{"compound": "Pd6Au5Zn", "space_group": "#65", "method": "r²SCAN", "mean atoms-in-molecules (AIM) charge on Pd [e]": 0.02, "mean atoms-in-molecules (AIM) charge on Au [e]": -0.14, "mean atoms-in-molecules (AIM) charge on Zn [e]": 0.59}
{"compound": "ScRhSi", "space_group": "#62", "method": "r²SCAN", "volume-specific absorption cross-section σ_abs/V of a small sphere in H₂O (400–700 nm) [μm²/μm³]": 14, "volume-specific absorption cross-section σ_abs/V of a small sphere in H₂O (700–1350 nm) [μm²/μm³]": 5.5}
{"compound": "NbNi4B2", "space_group": "#65", "method": "r²SCAN", "imaginary part of the interband dielectric function at 0.5 eV": 107, "imaginary part of the interband dielectric function at 0.75 eV": 63, "imaginary part of the interband dielectric function at 1 eV": 43, "imaginary part of the interband dielectric function at 1.25 eV": 31, "imaginary part of the interband dielectric function at 1.5 eV": 27, "imaginary part of the interband dielectric function at 2 eV": 24}
{"compound": "Sn4S5", "space_group": "#87", "method": "r2SCAN+rVV10", "modulus of rigidity (G) [GPa]": 22.4, "Young's modulus [GPa]": 59.0, "Poisson's ratio": 0.32, "theoretical density [g/cm³]": 4.87, "bulk modulus under hydrostatic loading [GPa]": 54.2, "universal anisotropy index A^U": 1.6}
{"compound": "Bi2Sb2Po3Se3", "space_group": "R3m", "method": "r2SCAN+rVV10", "mean Bader basin volume V_Bader of Bi [Å3]": 25.7, "mean Bader basin volume V_Bader of Sb [Å3]": 26.3, "mean Bader basin volume V_Bader of Po [Å3]": 40.2, "mean Bader basin volume V_Bader of Se [Å3]": 30.9}
{"compound": "Rb2IrN2", "space_group": "#164", "method": "r2SCAN+rVV10", "DOS at E_F with SOC [per eV per atom]": 0.19, "cohesive energy including spin-orbit coupling [eV/atom]": 3.70}
{"compound": "TaNbNi2B2", "space_group": "#38", "method": "r²SCAN", "plasma energy [eV]": 3.41, "square root of the mean-square Fermi velocity [×10⁵ m/s]": 3.65, "ρλ [×10⁻¹⁶ Ω m²]": 16.7, "ω_p,min [eV]": 2.18, "maximum plasma frequency [eV]": 4.05, "best-axis ρλ [×10⁻¹⁶ Ω m²]": 11.5}
{"compound": "C14 TiCr2", "method": "r²SCAN", "reflectivity at 450 nm [%]": 59, "reflectivity at 550 nm [%]": 61, "reflectivity at 633 nm [%]": 62, "reflectivity at 650 nm [%]": 63}